We ran DFT (r2SCAN) on an O atom (bonded to 1 In, 1 Ga and 1 Zn at 1.85 to 2.04 Å) in InGaZnO4 in a low-density amorphous state at 4.75 g/cm³ (undefected host, quenched structure no. 4) (remark: such values missed their lab check; a learned potential made the glass) and found that its electric quadrupole coupling constant C_Q of the O-17 nucleus is 3.20 MHz and its quadrupole asymmetry parameter η is 0.60.